First-principles data

Formula & System & Theory & Remark & Result \\
\hline
freestanding HfO$_{2}$ membrane with (011) faces and 8 cation layers, derived from the monoclinic P21/c polymorph & with 1 H2O taken up on each face per 37 Å² cell & r²SCAN+rVV10 & not checked against measurements & E − E$_{ref}$ (ref.: bulk monoclinic P21/c with isolated H$_{2}$O at 0 K) 269.4 meV per cation \\
a free-standing (001) film of 6 cation layers cut from antipolar orthorhombic (Pbca) ZrO2 & indexed on a 10.1 × 5.3 × 5.1 Å cell, with 2 H2O taken up on each face per 53 Å² cell & one-shot HSE06 on r²SCAN+rVV10 orbitals and geometries & not checked against measurements & E − E$_{ref}$ (ref.: bulk monoclinic P21/c with isolated H$_{2}$O at 0 K) 172.6 meV per cation; parent-crystal ΔE vs. bulk monoclinic (P21/c) 54.5 meV per cation \\
unsupported (110) nanosheet comprising 6 cationic layers of t-Hf$_{0.5}$Zr$_{0.5}$O$_{2}$ (P42/nmc) & indexed on a 3.6 × 3.6 × 5.2 Å cell, Hf and Zr in alternate planes, with 3 H2O taken up on each face per 26 Å² cell & PBEsol on r²SCAN+rVV10 geometries & not checked against measurements & E − E$_{ref}$ (ref.: bulk monoclinic P21/c with isolated H$_{2}$O at 0 K) -72.5 meV per cation; parent-crystal ΔE vs. bulk monoclinic (P21/c) 106.6 meV per cation \\